Computed values

hexagonal SrRu₂O₆ (strontium ruthenium oxide) [P6₃/mcm], (10-11) slab, film thickness 4.1 Å; DFT (PBEsol); surface energy 0.81 J m⁻²
monoclinic intermetallic Co₃Ag₂Al [C2/m], (100) slab, film thickness 4.1 Å; PBEsol+SOC; DOS within ~0.2 eV of EF 1.382 states/eV per atom; largest local magnetic moment (spin contribution) 1.700 μB; largest single-atom μ_orb (magnitude) 0.153 μB
tetragonal Sc₄BiTe₃ (scandium bismuth telluride) [I4/mmm], In-on-Bi substitution, 1-in-4 replacement; r2SCAN meta-GGA; unit-cell parameter a 5.909 Å; c lattice constant 11.83 Å; average distance from the impurity site to the 6 nearest atoms 2.865 Å; relative variation of the volume per atom -0.300 %
orthorhombic LaTeO [Cmce]; DFT (PBEsol); ΔEf -2.44 eV/atom
Pt2NiCu5 [R3m], (11-20) surface, 6.6 Å film; optB88-vdW; DOS within ~0.2 eV of EF 0.822 states/eV per atom; largest local magnetic moment (spin contribution) 0.703 μB
Pt2B [P63/mmc]; MS0; DOS within ~0.4 eV of EF 0.485 states/eV per atom
rhombohedral AlSnS₂ (aluminum tin sulfide) [R-3m], (11-20) slab, film thickness 8.6 Å; HISS; work function Φ 5.66 eV
monoclinic Pb₂Sn₂HgS₅ (lead tin mercury sulfide) [Cm], Cl-on-S substitution (site 5 of 5), 1-in-15 replacement; HSE06 hybrid DFT (remark: doubtful: it includes the strain energy of another functional's geometry); substitutional energy -0.10 eV
monoclinic Zn₂Hg₃Se₂Te₃ [Cm], (010) slab, film thickness 8.7 Å; HSEsol; calculated VBM–CBM gap 1.63 eV
MgZrN₂ (magnesium zirconium nitride), (001)-oriented film, thickness ≈ 11 Å, indexed as {11-20} in the underlying hexagonal cell, Cu substituted for the outermost Mg; DFT (PBEsol); calculated VBM–CBM gap 0.00 eV
orthorhombic Li₂Na₂KRb₃Te₄ [Fmm2]; DFT (PBEsol); V/N 33.6 Å3/atom
trigonal KNaCd₂Sb₂ (potassium sodium cadmium antimonide) [P-3m1]; r2SCAN meta-GGA; calculated max. energy gap near EF 0.249 eV; calculated electronic gap between occupied and empty levels 0.249 eV
monoclinic SrCaMg₄O₆ (strontium calcium magnesium oxide) [C2/m]; DFT (PBEsol); V/N 11.8 Å3/atom
wurtzstannite copper zinc silicon selenide, Bi-on-Si substitution, 1-in-4 replacement; r2SCAN meta-GGA; substitutional energy 1.56 eV
trigonal intermetallic PtAu₂ [P-3m1], (10-10) slab, film thickness 12.2 Å; DFT (PBEsol); calculated VBM–CBM gap 0.00 eV
Ta2NbSiC4 [P3m1], (11-20) surface, 4.9 Å film; SOGGA; work function Φ 4.18 eV